Simulation summary

tetragonal ordered GaSb0.5P0.5 [I-42d, no. 122] / r2SCAN meta-GGA / electron density of states mass: 0.77 m_e / effective density of conduction states at 300 K: 1.7e+19 per cm³ / distance to the next conduction band: 0.00 eV / hole mass: 0.36 m_e / hole density of states mass: 0.47 m_e / effective density of valence states at 300 K: 8e+18 per cm³
Ba2BN2H [Pnma] / r2SCAN meta-GGA / electron density of states mass: 1.1 m_e / effective density of conduction states at 300 K: 2.8e+19 per cm³ / distance to the next conduction band: 0.23 eV / hole mass: 2.0 m_e / hole density of states mass: 2.4 m_e / effective density of valence states at 300 K: 9.2e+19 per cm³
RbKCa2Sb2 [P4mm] / r²SCAN+rVV10 / electron density of states mass: 0.74 m_e / effective density of conduction states at 300 K: 1.6e+19 per cm³ / distance to the next conduction band: 0.16 eV / hole mass: 3.0 m_e / hole density of states mass: 9.3 m_e / effective density of valence states at 300 K: 7.1e+20 per cm³
monoclinic Cs2WBr4Cl2 [C2/m, no. 12] / r²SCAN+U+rVV10 / electron density of states mass: 4.0 m_e / effective density of conduction states at 300 K: 2e+20 per cm³ / distance to the next conduction band of its spin: 1.02 eV / hole mass: 3.2 m_e / hole density of states mass: 3.0 m_e / effective density of valence states at 300 K: 1.3e+20 per cm³
4H-aluminum nitride / r2SCAN meta-GGA / electron density of states mass: 0.94 m_e / effective density of conduction states at 300 K: 2.3e+19 per cm³ / distance to the next conduction band: 0.61 eV / hole mass: 1.4 m_e / hole density of states mass: 2.3 m_e / effective density of valence states at 300 K: 8.5e+19 per cm³
tetragonal ordered Mg0.5Hg0.5SiP2 [I-4, no. 82] / r2SCAN meta-GGA / electron density of states mass: 0.50 m_e / effective density of conduction states at 300 K: 8.9e+18 per cm³ / distance to the next conduction band: 0.11 eV / hole mass: 0.81 m_e / hole density of states mass: 1.8 m_e / effective density of valence states at 300 K: 5.9e+19 per cm³
monoclinic Sr4Bi2O [P21/m, no. 11] / r²SCAN+rVV10 / electron density of states mass: 0.12 m_e / effective density of conduction states at 300 K: 1e+18 per cm³ / distance to the next conduction band: 0.41 eV / hole mass: 0.42 m_e / hole density of states mass: 0.70 m_e / effective density of valence states at 300 K: 1.5e+19 per cm³
orthorhombic CsAg2SbSe4 [I222, no. 23] / r²SCAN+rVV10 / electron density of states mass: 0.71 m_e / effective density of conduction states at 300 K: 1.5e+19 per cm³ / distance to the next conduction band: 1.42 eV / hole mass: 0.49 m_e / hole density of states mass: 0.49 m_e / effective density of valence states at 300 K: 8.5e+18 per cm³
Cu2Ga2Te3S [C2] / r²SCAN+rVV10 / electron density of states mass: 0.12 m_e / effective density of conduction states at 300 K: 1e+18 per cm³ / distance to the next conduction band: 0.83 eV / hole mass: 0.45 m_e / hole density of states mass: 0.62 m_e / effective density of valence states at 300 K: 1.2e+19 per cm³
tetragonal Rb2BaU2O7 [I4/mmm, no. 139] / r²SCAN+U / electron density of states mass: 9.9 m_e / effective density of conduction states at 300 K: 7.8e+20 per cm³ / distance to the next conduction band of its spin: 0.00 eV / hole density of states mass: 38 m_e / effective density of valence states at 300 K: 5.9e+21 per cm³ / distance to the next valence band of its spin: 0.00 eV
monoclinic K2In2GeO6 [C2/m, no. 12] / r2SCAN meta-GGA / electron density of states mass: 0.36 m_e / effective density of conduction states at 300 K: 5.4e+18 per cm³ / distance to the next conduction band: 3.31 eV / hole mass: 3.6 m_e / hole density of states mass: 8.6 m_e / effective density of valence states at 300 K: 6.3e+20 per cm³
monoclinic NaCrHfS4 [P2/m, no. 10] / r2SCAN meta-GGA / electron density of states mass: 2.9 m_e / effective density of conduction states at 300 K: 1.2e+20 per cm³ / distance to the next conduction band of its spin: 0.00 eV / hole mass: 0.86 m_e / hole density of states mass: 1.9 m_e / effective density of valence states at 300 K: 6.4e+19 per cm³
SrYON [Pbcm] / r2SCAN meta-GGA / electron density of states mass: 0.44 m_e / effective density of conduction states at 300 K: 7.3e+18 per cm³ / distance to the next conduction band: 0.14 eV / hole mass: 0.55 m_e / hole density of states mass: 1.3 m_e / effective density of valence states at 300 K: 3.7e+19 per cm³
triclinic RbLi2MnCl6 [P1, no. 1] / r²SCAN+U+rVV10 / electron density of states mass: 5.4 m_e / effective density of conduction states at 300 K: 3.1e+20 per cm³ / distance to the conduction bottom of the other spin: 2.61 eV / hole mass: 2.6 m_e / hole density of states mass: 1.8 m_e / effective density of valence states at 300 K: 6e+19 per cm³
trigonal MgGeSe2 [P-3m1, no. 164] / r2SCAN meta-GGA / electron density of states mass: 0.21 m_e / effective density of conduction states at 300 K: 2.4e+18 per cm³ / distance to the next conduction band: 1.31 eV / hole mass: 0.65 m_e / hole density of states mass: 1.7 m_e / effective density of valence states at 300 K: 5.5e+19 per cm³
triclinic C13H11ClN2OPt [P-1, no. 2] / r²SCAN+rVV10 / electron density of states mass: 4.0 m_e / effective density of conduction states at 300 K: 2e+20 per cm³ / distance to the next conduction band: 0.37 eV / hole mass: 8.9 m_e / hole density of states mass: 7.4 m_e / effective density of valence states at 300 K: 5e+20 per cm³
monoclinic RbNa3WO5 [C2/m, no. 12] / r2SCAN meta-GGA / electron density of states mass: 12 m_e / effective density of conduction states at 300 K: 1.1e+21 per cm³ / distance to the next conduction band: 0.00 eV / hole mass: 7.8 m_e / hole density of states mass: 8.5 m_e / effective density of valence states at 300 K: 6.3e+20 per cm³
Lu5Re2O12 [C2/m] / r2SCAN meta-GGA / electron density of states mass: 1.6 m_e / effective density of conduction states at 300 K: 4.8e+19 per cm³ / distance to the next conduction band of its spin: 0.60 eV / hole mass: 2.0 m_e / hole density of states mass: 3.9 m_e / effective density of valence states at 300 K: 1.9e+20 per cm³
monoclinic Rb3TlO3 [C2/m, no. 12] / r2SCAN meta-GGA / electron density of states mass: 0.48 m_e / effective density of conduction states at 300 K: 8.4e+18 per cm³ / distance to the next conduction band: 1.70 eV / hole mass: 8.4 m_e / hole density of states mass: 13 m_e / effective density of valence states at 300 K: 1.1e+21 per cm³
C15H19AgBrN3O [P-1] / r²SCAN+rVV10 / electron density of states mass: 5.2 m_e / effective density of conduction states at 300 K: 3e+20 per cm³ / distance to the next conduction band: 0.02 eV / hole mass: 7.8 m_e / hole density of states mass: 5.8 m_e / effective density of valence states at 300 K: 3.5e+20 per cm³
tetragonal CsPb2Cl5 / r²SCAN+rVV10 / electron density of states mass: 1.3 m_e / effective density of conduction states at 300 K: 3.9e+19 per cm³ / distance to the next conduction band: 0.05 eV / hole mass: 3.0 m_e / hole density of states mass: 9.8 m_e / effective density of valence states at 300 K: 7.7e+20 per cm³
monoclinic AgSn2BrCl4 [C2/m, no. 12] / r²SCAN+rVV10 / electron density of states mass: 1.2 m_e / effective density of conduction states at 300 K: 3.3e+19 per cm³ / distance to the next conduction band: 0.10 eV / hole mass: 0.92 m_e / hole density of states mass: 1.1 m_e / effective density of valence states at 300 K: 3e+19 per cm³
GdCrSO6 [P-31c] / r²SCAN+U / electron density of states mass: 9.0 m_e / effective density of conduction states at 300 K: 6.8e+20 per cm³ / distance to the next conduction band of its spin: 0.00 eV / hole mass: 17 m_e / hole density of states mass: 15 m_e / effective density of valence states at 300 K: 1.4e+21 per cm³
monoclinic Ca2MnWO6 [P21/c, no. 14] / r²SCAN+U / electron density of states mass: 4.9 m_e / effective density of conduction states at 300 K: 2.7e+20 per cm³ / distance to the next conduction band of its spin: 0.00 eV / hole mass: 5.2 m_e / hole density of states mass: 7.1 m_e / effective density of valence states at 300 K: 4.7e+20 per cm³
monoclinic Cs2NpPu2S6 [C2/m, no. 12] / r²SCAN+rVV10 / electron density of states mass: 5.3 m_e / effective density of conduction states at 300 K: 3.1e+20 per cm³ / distance to the next conduction band of its spin: 0.00 eV / distance to the conduction bottom of the other spin: 0.98 eV / hole mass: 17 m_e / hole density of states mass: 10 m_e
rhombohedral ordered Rb0.5Li0.5GaCl4 [R-3, no. 148] / r²SCAN+rVV10 / electron density of states mass: 0.62 m_e / effective density of conduction states at 300 K: 1.2e+19 per cm³ / distance to the next conduction band: 0.48 eV / hole mass: 10 m_e / hole density of states mass: 21 m_e / effective density of valence states at 300 K: 2.4e+21 per cm³
monoclinic C14H10N2O [P21, no. 4] / r²SCAN+rVV10 / electron density of states mass: 6.3 m_e / effective density of conduction states at 300 K: 4e+20 per cm³ / distance to the next conduction band: 0.00 eV / hole mass: 3.9 m_e / hole density of states mass: 6.1 m_e / effective density of valence states at 300 K: 3.8e+20 per cm³
trigonal BaMoAsO6 [P312, no. 149] / r²SCAN+U / electron density of states mass: 11 m_e / effective density of conduction states at 300 K: 8.6e+20 per cm³ / distance to the next conduction band of its spin: 0.08 eV / hole mass: 4.1 m_e / hole density of states mass: 4.8 m_e / effective density of valence states at 300 K: 2.6e+20 per cm³
monoclinic CdAl2Se2S2 [C2, no. 5] / r2SCAN meta-GGA / electron density of states mass: 0.26 m_e / effective density of conduction states at 300 K: 3.3e+18 per cm³ / distance to the next conduction band: 0.73 eV / hole mass: 1.9 m_e / hole density of states mass: 2.4 m_e / effective density of valence states at 300 K: 9e+19 per cm³
triclinic Rb4GeTcS6 [P1, no. 1] / r²SCAN+rVV10 / electron density of states mass: 5.8 m_e / effective density of conduction states at 300 K: 3.5e+20 per cm³ / distance to the next conduction band of its spin: 0.00 eV / hole mass: 32 m_e / hole density of states mass: 12 m_e / effective density of valence states at 300 K: 1.1e+21 per cm³
Sr4LaMn5O15 [C2/m] / r²SCAN+U / electron density of states mass: 1.1 m_e / effective density of conduction states at 300 K: 3.1e+19 per cm³ / distance to the next conduction band of its spin: 0.18 eV / hole mass: 0.21 m_e / hole density of states mass: 1.1 m_e / effective density of valence states at 300 K: 3e+19 per cm³
Ag4SiO4 [P42/n] / r2SCAN meta-GGA / electron density of states mass: 0.85 m_e / effective density of conduction states at 300 K: 2e+19 per cm³ / distance to the next conduction band: 0.79 eV / hole mass: 1.3 m_e / hole density of states mass: 2.1 m_e / effective density of valence states at 300 K: 7.5e+19 per cm³